Simulation summary

Task: estimate the PBEsol+U+V result for CoFeVO5 (space group C2/c) (element: Co).
Answer: mean linear-response U 7.92 eV, metal–ligand Hubbard ⟨V⟩ (LR) 1.06 eV and d character of the VBM (PBEsol+U+V) 17 %